DFT results

Compound  Symmetry  Theory  Static relative permittivity  measured
double perovskite Ba<sub>2</sub>MgWO<sub>6</sub>  -  r2SCAN  20.7  static permittivity = 19 (complex perovskite, at microwave frequency)
P<sub>2</sub>Se<sub>2</sub>O<sub>9</sub>  Cc  r2SCAN  31.2  -
Rh2(SeO3)3  P63/m  r2SCAN  8.3  -
Rb<sub>2</sub>LiVS<sub>4</sub>  Fddd  r2SCAN and r2SCAN+rVV10  6.5  -
GeI<sub>2</sub>  P6<sub>3</sub>mc  r2SCAN and r2SCAN+rVV10  39.7  -
CdZn<sub>3</sub>O<sub>4</sub>  P3m1  r2SCAN  10.4  -
SrGeRuO5  C2/c  r2SCAN and HSE06  14.6  -
Ag2In2TeS3  C2  r2SCAN and r2SCAN+rVV10  10.5  -
Rh2S3  R-3c  r2SCAN  21.1  -
YBi2MnO6  P1  r2SCAN+U and HSE06  29.6  -
CuGeO<sub>3</sub>  R-3  r2SCAN and HSE06  4.4  -
1T-PtS<sub>2</sub>  -  r2SCAN and r2SCAN+rVV10  16.2  -
BaCaGa<sub>4</sub>O<sub>8</sub>  Imm2  r2SCAN  11.3  -
K<sub>2</sub>PbCu(NO<sub>2</sub>)<sub>6</sub>  Fmmm  r2SCAN and HSE06  10.6  -
Ho<sub>2</sub>O<sub>2</sub>(SO<sub>4</sub>)  C2/c  r2SCAN  13.0  -
YBi<sub>2</sub>NiO<sub>6</sub>  R3  r2SCAN+U and HSE06  37.5  -